Computed values

formula  symmetry  case  functional  remark  result
a-In–Ga–Zn–O with cation ratio In:Ga:Zn = 3:2:1  -  O atom (bonded to 3 In and 1 Ga at 1.93 to 2.43 Å), non-defective cell, melt-quench realization 7  r2SCAN meta-GGA  such values missed their lab check; a learned potential made the glass  electric quadrupole coupling constant C_Q of the O-17 nucleus -2.42 MHz; quadrupolar asymmetry 0.57
h-boron nitride  P6_3/mmc  B-on-N antisite defect, spin magnetic moments of 0 and 1 μB in charge states 0 and -1, respectively  HSE06 hybrid DFT  -  (-/0) thermodynamic transition level above the valence band edge 3.37 eV; (-/0) thermodynamic transition level below the conduction band edge 2.18 eV
ZrSiO4  I41/amd  N on O's site next to P on Si's site, charge 0, atom: N with 1 P at 1.56 Å and 2 Zr at 2.12 to 2.23 Å, part of the defect  PBEsol ΔSCF on r²SCAN geometries  such values missed their lab check  N 1s BE shift referenced to the nitrogen-on-oxygen defect with charge -1 1.12 eV
wurtzite GaN  P63mc  Be on Ga's site next to Ca on Ga's site, in its lowest form at each charge  r2SCAN meta-GGA  not checked against measurements  Ω_rel at q = 0 4.1 Å3; slope of the defect formation energy versus biaxial strain in the (001) plane (tensile positive) for charge state 0 -81 meV/%; lowest slope of formation energy vs. tensile strain among defect orientations, uniaxial stress along [100], charge 0 -71 meV/%; strain derivative of the defect formation energy for uniaxial stress along [100] (tensile strain positive), charge state 0, maximum over defect orientations 46 meV/%
Hf at the Σ17 (410)[001] symmetric tilt grain boundary in fcc Cu  -  one solute atom per 0.79 nm²  RPBE  only its sign in r2SCAN was checked against measurements  Rice-Wang strengthening energy per solute atom (positive = strengthening, negative = embrittling), solute in its most stable site on either fracture surface 0.97 eV
B1 magnesium monoxide  -  vacancy-Sc pair (V_{Mg}–Sc_{Mg}), charge -1, atom: O with 5 Mg at 1.98 to 2.05 Å, 2.2 Å from the defect  PBEsol ΔSCF on r²SCAN geometries  such values missed their lab check  O 1s XPS chemical shift relative to the defect-free host -1.10 eV
Y-substituted GaAs (F-43m, 3.12% Y occupancy on the Ga site, 6.9×10²⁰ cm⁻³)  -  regularly spaced neutral dopants, constrained to the pristine r2SCAN cell, no SO coupling  r2SCAN meta-GGA  not checked against measurements  calculated Eg (undoped host) 0.926 eV; calculated eigenvalue gap between occupied and empty bands of the doped system on the k-mesh used 1.010 eV
wurtzite AlN:Si with 6.25% cation-site substitution and 2.08% of cation sites vacant for charge compensation  -  film orientation (0001), +1% biaxial strain, single quasi-random Al44Si3N48 supercell, lowest unconstrained path located for switching 48 formula units  HSE06 on r²SCAN+rVV10 geometries  -  calculated band-gap energy (at the transition state) 4.07 eV